Calculated properties

4H-SiC in P63mc, Mg on Si's site, 4H polytype, charge -1, spin 1/2, on the quasi-cubic site of Si, about Cs symmetry, nucleus: C with 4 Si at 1.87 to 1.90 Å, 5.92 Å from the atom with the most spin, mean of 2 alike by r2SCAN on HSE06 geometries (remark: in a test radical the isotropic part was over 25% off the all-electron value) => ¹³C isotropic hyperfine parameter a_iso 4.47 MHz, b(¹³C) (where A∥ = a + 2b) 3.03 MHz